Computed values

DFT-HSE06 run on tetragonal ordered PbTe0.5Se0.5 (P4/mmm) (remark: doubtful: it includes the strain energy of another functional's geometry) finished: excess enthalpy over a mechanical mixture of Fm-3m PbSe and Fm-3m PbTe = 33.77 meV atom⁻¹